Simulation summary

Crystal	Space group	Functional	Remark	Mixing energy relative to ZnMoS4 and ZnWS4 in the P2/c structure [meV per atom]
Zn2MoWS8	P2	HSE06	doubtful: it includes the strain energy of another functional's geometry	0.094